Calculated properties

* NaV3(PO4)3 [#46]: r²SCAN+U main component V_zz of the EFG tensor at Na -0.52 ×10²¹ V/m², Na quadrupolar asymmetry parameter η_Q 0.59, magnitude of e²qQ/h at the Na site 1.30 MHz, highest ν_NQR(Na) 0.684 MHz
* Cs2NaYAt6 [#225]: r²SCAN+rVV10 main component V_zz of the EFG tensor at Cs 0.00 ×10²¹ V/m², main component V_zz of the EFG tensor at Na 0.00 ×10²¹ V/m², main component V_zz of the EFG tensor at Y 0.00 ×10²¹ V/m², main component V_zz of the EFG tensor at At 31.4 ×10²¹ V/m², At quadrupolar asymmetry parameter η_Q 0.00
* Pd4Pt5Ga4 [#87]: DFT-r2SCAN main component V_zz of the EFG tensor at Pd 1.90 ×10²¹ V/m², Pd quadrupolar asymmetry parameter η_Q 0.43, magnitude of e²qQ/h at the Pd site 30.3 MHz, highest ν_NQR(Pd) 8.78 MHz, main component V_zz of the EFG tensor at Ga 3.71 ×10²¹ V/m², Ga quadrupolar asymmetry parameter η_Q 0.31
* Nd2MgNi2 [#127]: DFT-r2SCAN main component V_zz of the EFG tensor at Mg 0.69 ×10²¹ V/m², Mg quadrupolar asymmetry parameter η_Q 0.00, magnitude of e²qQ/h at the Mg site 3.31 MHz, highest ν_NQR(Mg) 0.993 MHz, main component V_zz of the EFG tensor at Ni 3.65 ×10²¹ V/m², Ni quadrupolar asymmetry parameter η_Q 0.11
* Be(NO3)2·4H2O [#122]: r²SCAN+rVV10 main component V_zz of the EFG tensor at N 0.36 ×10²¹ V/m², N quadrupolar asymmetry parameter η_Q 0.92, magnitude of e²qQ/h at the N site 0.176 MHz, highest ν_NQR(N) 0.173 MHz, main component V_zz of the EFG tensor at Be 0.00 ×10²¹ V/m²
* SrSmCuS3 [#62]: DFT-r2SCAN main component V_zz of the EFG tensor at Sr -1.45 ×10²¹ V/m², Sr quadrupolar asymmetry parameter η_Q 0.82, magnitude of e²qQ/h at the Sr site 10.7 MHz, highest ν_NQR(Sr) 1.68 MHz, main component V_zz of the EFG tensor at Cu -1.00 ×10²¹ V/m², Cu quadrupolar asymmetry parameter η_Q 0.45
* AlAsS3 [C2/m]: r²SCAN+rVV10 main component V_zz of the EFG tensor at Al 1.42 ×10²¹ V/m², Al quadrupolar asymmetry parameter η_Q 0.04, magnitude of e²qQ/h at the Al site 5.03 MHz, highest ν_NQR(Al) 1.51 MHz, main component V_zz of the EFG tensor at As -17.6 ×10²¹ V/m², As quadrupolar asymmetry parameter η_Q 0.13
* La8SnBi3Te4 [#166]: r²SCAN+rVV10 main component V_zz of the EFG tensor at Sn 1.50 ×10²¹ V/m², Sn quadrupolar asymmetry parameter η_Q 0.00, main component V_zz of the EFG tensor at Bi 4.36 ×10²¹ V/m², Bi quadrupolar asymmetry parameter η_Q 0.52, magnitude of e²qQ/h at the Bi site 44.5 MHz, highest ν_NQR(Bi) 7.24 MHz
* KUO2(SO4)(OH)·H2O [#14]: DFT-r2SCAN main component V_zz of the EFG tensor at K 0.92 ×10²¹ V/m², K quadrupolar asymmetry parameter η_Q 0.99, magnitude of e²qQ/h at the K site 1.34 MHz, highest ν_NQR(K) 0.771 MHz, main component V_zz of the EFG tensor at U 99.3 ×10²¹ V/m², U quadrupolar asymmetry parameter η_Q 0.38
* V2WPd [#65]: DFT-r2SCAN main component V_zz of the EFG tensor at V -1.39 ×10²¹ V/m², V quadrupolar asymmetry parameter η_Q 0.37, magnitude of e²qQ/h at the V site 1.75 MHz, highest ν_NQR(V) 0.370 MHz, main component V_zz of the EFG tensor at W -7.03 ×10²¹ V/m², W quadrupolar asymmetry parameter η_Q 0.17
* MgZr3Pd12 [#123]: DFT-r2SCAN main component V_zz of the EFG tensor at Mg 0.19 ×10²¹ V/m², Mg quadrupolar asymmetry parameter η_Q 0.00, magnitude of e²qQ/h at the Mg site 0.930 MHz, highest ν_NQR(Mg) 0.279 MHz
* Sr3USc2As6 [C2/m]: r²SCAN+rVV10 main component V_zz of the EFG tensor at Sc 0.24 ×10²¹ V/m², Sc quadrupolar asymmetry parameter η_Q 0.10, magnitude of e²qQ/h at the Sc site 1.29 MHz, highest ν_NQR(Sc) 0.276 MHz